| formula | system | method | remark | ⁶⁷Zn C_Q [MHz] | asymmetry parameter of the nuclear quadrupole interaction |
|---|---|---|---|---|---|
| InGaZnO4 in a low-density amorphous state at 5.24 g/cm³ | Zn atom (neighbours O at 1.91, 1.96, 2.00 and 2.29 Å; nearest metal Zn at 2.97 Å; 1.93 Å from the defect) at an O vacancy (charge +2; the missing O was bonded to 1 Ga and 2 Zn; nearest metals Zn at 1.9 Å, Zn at 2.0 Å, Ga at 2.2 Å, Zn at 3.3 Å and Ga at 3.5 Å) | LAK on r2SCAN geometries | such values missed their lab check; a learned potential made the glass | 22.5 | 0.26 |